Computed values

When CdSnWO6 [P42nm] is calculated with HISS (remark: doubtful), the directional harmonic mean hole mass ⟨1/mh*⟩⁻¹ is 1.951 mₑ.

We ran LDA on Pd substituting for Ag (next to 5 Ag and 7 Au) in Ag₅Au₇ [#12] (site fraction 1/15) (remark: doubtful: it includes the strain energy of another functional's geometry) and found that its ΔE_sub is -0.09 eV.

When Ca substituting for Nb in Nb₂O₅ [#12] (site fraction 1/8) is calculated with WC, the net spin magnetisation per cell is 1 μ_B and the max. atomic spin moment ms is 0.537 μ_B.

We ran r2SCAN on S₃Sb₄Sc₄Se [#107] and found that its mass density is 5.257 g/cm^3, its avg. NN distance rNN is 2.674 Å, its a-axis length is 5.670 Å, its cell parameter along the c axis is 16.55 Å, its mean separation ⟨d⟩ between sulfur and its 5 closest neighbors is 2.828 Å and its mean separation ⟨d⟩ between selenium and its 5 closest neighbors is 2.847 Å.